Compound; Space group; Case; Theory; Remark; Result
monoclinic Cu₄Dy₄K₂Se₉; #12; neutral V_{Cu} defect; r2SCAN meta-GGA; 4f moments left out; change of the net moment by a vacancy 0.00 μB
trigonal Zr₂HfLi₆N₆; #162; -; HSE06 hybrid DFT; -; "calculated least direct gap 3.44 eV; calculated band gap with spin-orbit coupling 2.78 eV"